DFT results

When RbNaLi2S2 in P4mm, No. 99 is calculated with TASK, the m_h* (harmonic average over directions) is 1.274 m_0.
When InAl4P5 in Imm2 is calculated with r2SCAN meta-GGA, the m_h* (harmonic average over directions) is 0.467 m_0.
We ran TM on Ca3MgPSbI2 in Pm, No. 6 and found that its m_h* (harmonic average over directions) is 0.525 m_0.
We ran optPBE-vdW on Cd3Zn2S4Te in Imm2, No. 44 (remark: doubtful: the gap is so narrow that the bands may be inverted) and found that its m_h* (harmonic average over directions) is 0.550 m_0.
When ScTl2InCl6 in R3, No. 146 is calculated with rev-vdW-DF2, the m_h* (harmonic average over directions) is 0.924 m_0.
When Zn4SiGeO8 in F-43m, No. 216 is calculated with DFT (PBEsol), the m_h* (harmonic average over directions) is 1.177 m_0, the Hill-averaged shear modulus G_H is 71.59 GPa, the E_Hill is 191.3 GPa, the c11 is 267.9 GPa and the c12 is 157.7 GPa.
We ran HSE06 hybrid DFT on AlGa3S4Te2 in Cm, No. 8 and found that its m_h* (harmonic average over directions) is 1.666 m_0 and its mixing energy relative to Ga2S2Te and Al2S2Te in the I41md structure is 0.253 meV/atom.
When Sr2In2O5 in I-42m is calculated with DFT-LDA, the m_h* (harmonic average over directions) is 1.913 m_0.
We ran AK13 on Mg3Al2O6 in R3m, No. 160 and found that its m_h* (harmonic average over directions) is 3.660 m_0.
When SnCdHgZnS4 in Pm, No. 6 is calculated with r2SCAN meta-GGA (remark: doubtful), the m_h* (harmonic average over directions) is 0.637 m_0.
We ran r2SCAN+D3(BJ) on KRbRuS2Cl4 in I-4m2, No. 119 and found that its m_h* (harmonic average over directions) is 0.997 m_0.
When Sc2InAlN4 in P2/m, No. 10 is calculated with mBJ, the m_h* (harmonic average over directions) is 0.552 m_0.
When BaVF6 in R-3m, No. 166 is calculated with HSE06 hybrid DFT (remark: doubtful), the m_h* (harmonic average over directions) is 6.664 m_0.
We ran r2SCAN meta-GGA on Pb3CdSn2S6 in C2/m and found that its m_h* (harmonic average over directions) is 0.215 m_0.
We ran r2SCAN meta-GGA on strontium trisulfide (SrS3) in Pc, No. 7 and found that its m_h* (harmonic average over directions) is 0.950 m_0 and its highest Γ-point phonon frequency of the simulation cell is 477.1 cm-1.
We ran DFT (PBEsol) on Pb7Se2Te5 in C2/m, No. 12 (remark: doubtful) and found that its m_h* (harmonic average over directions) is 0.114 m_0.
We ran DFT (PBEsol) on AuZn2AlTe4 in I-42m, No. 121 and found that its m_h* (harmonic average over directions) is 0.169 m_0, its Hill-averaged shear modulus G_H is 22.10 GPa, its E_Hill is 58.23 GPa, its c11 is 72.11 GPa and its c12 is 43.32 GPa.
When manganese metasilicate (MnSiO3) in Pmma, No. 51 is calculated with r2SCAN+rVV10 (remark: not the ground state; doubtful), the m_h* (harmonic average over directions) is 3.221 m_0.
When Rb2TlInTe2 in Pm, No. 6 is calculated with HSE06 hybrid DFT, the m_h* (harmonic average over directions) is 0.771 m_0.
We ran BEEF-vdW on Pb2SnSSe2 in P-3m1, No. 164 (remark: doubtful) and found that its m_h* (harmonic average over directions) is 0.128 m_0.
When KAu2PSe4 in I222, No. 23 is calculated with r2SCAN meta-GGA, the m_h* (harmonic average over directions) is 0.576 m_0.
We ran DFT-LDA on ordered AlTe0.5S0.5 in C2/m, No. 12 and found that its m_h* (harmonic average over directions) is 0.595 m_0 and its highest Γ-point phonon frequency of the simulation cell is 461.1 cm-1.
We ran WC on Ca2RuH6 in Fm-3m, No. 225 (lattice parameters set to Sr2RuH6 values) (remark: doubtful) and found that its m_h* (harmonic average over directions) is 8.950 m_0.
We ran r2SCAN+SOC on InGa5P4As2 in P1 and found that its m_h* (harmonic average over directions) is 0.203 m_0.